Simulation summary

DFT (LDA) run on In4Bi3N [P-43m] (remark: doubtful: the cell and its end members may not have kept one structure) finished: energy of mixing from InN and InBi in the F-43m structure = 201.6 meV/atom